DFT results

compound  space group  system  method  remark  result
cubic Ca1 F2  Fm-3m  Ta_i  r2SCAN meta-GGA  the spin is unsure; a lower state may be missing; this charge state isn't settled  m_loc(Ta), q = +4, PAW-sphere projection 0.74 μ_B; m_loc(Ta), q = +3, PAW-sphere projection 1.41 μ_B; m_loc(Ta), q = +2, PAW-sphere projection 0.68 μ_B; m_loc(Ta), q = 0, PAW-sphere projection 1.56 μ_B; m_loc(Ta), q = -1, PAW-sphere projection 1.14 μ_B
TiO2:Ta,N (rutile, 1 Ta_Ti + 1 N_O in 8 f.u.)  -  lowest-energy config. found, stress = 0, SG Cm, ideal rutile axes, a ≤ b  DFT (PBEsol)  the same calculation in r2SCAN+rVV10 missed its lab check; the cell is polar, so this may be a frozen ferroelectric's response; undoped rutile TiO2 comes out much too soft  frequency of the soft mode polarized along a 26 cm⁻¹; ω_soft (E ∥ b) 26 cm⁻¹; soft-mode frequency along the c axis 75 cm⁻¹; Δε_soft/ε_ion along a 0.13; ratio of the soft-mode dielectric strength to the ionic permittivity along b 0.13; Δε_soft/ε_ion along c 0.12